formula	symmetry	system	theory	result
(001)-oriented Sc2SnS4 surface	Pnma, No. 62	-	r2SCAN meta-GGA	γ_surf 0.40 J/m^2
Ca3NTe	Pm-3m	(110) surface	r2SCAN meta-GGA	γ_surf 0.39 J/m^2
Li6CuAl2	R-3m	(22-43) surface	r2SCAN meta-GGA	work function 3.17 eV
(111)-oriented Ag2ZnO2 surface	P41212, No. 92	-	r2SCAN meta-GGA	γ_surf 0.91 J/m^2
MgAlTaWN4	Pmn21, No. 31	-	r2SCAN meta-GGA	bulk elastic modulus 300 GPa
Zn2InSbTe2	Imm2	-	r2SCAN+rVV10	shear modulus of elasticity 23 GPa; Young's modulus 60 GPa
Mg2Cd5Sb2Te4	C2/c, No. 15	-	r2SCAN+rVV10	shear modulus of elasticity 14 GPa; Young's modulus 38 GPa
(0001)-oriented Ac2O3 surface	P-3m1, No. 164	-	r2SCAN+rVV10	γ_surf 0.98 J/m^2